First-principles data

Task: estimate the optB88-vdW//r2SCAN+rVV10 result for the reaction C2H3O2* + NH3 → AcOH + NH2* at a full inhibitor layer of acetic acid (bound by AcOH + OH* → C2H3O2* + H2O; 3.4 per nm²) on a-SiO2 (4.1 OH/nm²) (1.45 nm² cell) (remark: r2SCAN+rVV10 missed its lab check on layers' densities and losses; a higher saddle may lie on the way; one patch of a glass that a learned potential made; the slab has a lower form).
Answer: ETS − EIS, with the adsorbed state as initial state (IS) 0.88 eV and apparent activation energy relative to the separated reactants 0.28 eV

Task: estimate the rev-vdW-DF2//r2SCAN+rVV10 result for the reaction SiH4(g) + H* → SiH3* + H2(g) (exchange with a surface group; the molecule's Si atom gives one of its own H atoms to the leaving group, and takes the surface's) at a surface Si atom on biaxially strained H-covered Si(001)-(2×1), ε = −3.0% (2.22 nm² cell) (remark: not checked against measurements).
Answer: surface reaction barrier from the adsorbed reactant, E_act 2.24 eV, TS energy vs. separated reactants 2.10 eV, ΔE‡_rev (adsorbed products) 2.34 eV and overall reaction barrier, maximum energy rise from any state to a subsequent state, including product desorption 2.24 eV

Task: estimate the optB88-vdW//r2SCAN+rVV10 result for the reaction Si(nPr)(OMe)3 → Si(nPr)(OMe)2* + OMe* (Si(nPr)(OMe)3 = trimethoxy(propyl)silane) on bare TiN(100) (1.16 nm² cell) (remark: r2SCAN+rVV10 missed its lab check on barriers; crowded by its periodic images).
Answer: ETS − EIS, with the adsorbed state as initial state (IS) 0.83 eV and apparent activation energy relative to the separated reactants -1.30 eV

Q: What does HSE06-D3(BJ)//r2SCAN+rVV10 with a ωB97M-V cluster correction give for the etch step (*Ge)(*Si)SiCl2 → the surface without it + SiCl2(g) (SiCl2 leaving; once the site has reacted with 1 HCl) on Si0.5Ge0.5(100)-(2×1), with one Cl on each dimer atom (1.22 nm² cell) (remark: r2SCAN+rVV10 missed its lab check on barriers; a lower path may exist; includes the strain of a crowded layer; one random arrangement of the alloy; the saddle may be that of another motion)?
A: The reaction barrier is 2.45 eV and the overall activation energy with desorption included, taken as the largest climb from any state to a later one is 3.02 eV.

Q: What does optB88-vdW//r2SCAN+rVV10 give for the reaction MoCl5 → MoCl4* + Cl* at a full inhibitor layer of bis(dimethylamino)dimethylsilane (bound by SiMe2(NMe2)2 + H* → SiC4H12N* + C2H7N; 2.0 per nm²) on amorphous TiO2 with 4.1 OH per nm² (1.46 nm² cell) (remark: not checked against measurements; one patch of a glass that a learned potential made; the adsorbed precursor is ionized, so this holds only at about one per cell)?
A: The ETS − EIS, with the adsorbed state as initial state (IS) is 0.30 eV.

Q: What does rev-vdW-DF2 on r2SCAN+rVV10 geometries give for the reaction Si-O + H2O → Si-OH + H-O of one molecule with one Si-O bond in La2Si2O7 (amorphous) (at the bond with the lowest transition state found) (remark: barely checked against measurements; a learned potential made the glass; probably about 0.2 eV too low, to judge by coupled cluster on molecules; the search is unsure in glasses with a metal; the attacked bond doesn't fully break; includes the molecule's move from another atom, where it may react more easily)?
A: The E_act with respect to the molecule's most favorable state next to the bond is 0.43 eV.

Task: estimate the ωB97M-V//r2SCAN+rVV10 result for the ligand transfer F* + Hhfac → hfac* + HF, which hands hfac to a top Hf atom (originally bonded to 6 F) on a-HfOF2 (1.39 nm² cell) (remark: r2SCAN+rVV10 missed its lab check on barriers; a higher saddle may lie on the way; one site of one small amorphous model; the barrier may be largely the molecule's release from another site).
Answer: forward activation barrier starting from the adsorbed reactant 1.45 eV, ETS relative to the separated reactants -0.36 eV, barrier for the reverse step, starting from the adsorbed products 0.30 eV and overall activation energy with desorption included, taken as the largest climb from any state to a later one 1.67 eV

Q: What does optB88-vdW//r2SCAN+rVV10 give for the reaction OH* + aniline → NHPh* + H2O on Cu2O(100) with 5.6 bridging OH per 100 Å² (model for the native oxide on copper) (1.43 nm² cell) (remark: r2SCAN+rVV10 missed its lab check on barriers)?
A: The ETS − EIS, with the adsorbed state as initial state (IS) is 0.70 eV and the apparent activation energy relative to the separated reactants is -0.21 eV.